## gas-phase dipolar dissociation e⁻ + HfF4(CO) → HfF4⁻ + CO⁺ + e⁻
CCSD(T)//ωB97X-D3(BJ) results
remark: not checked against measurements
0 K thermochemical threshold energy: 13.88 eV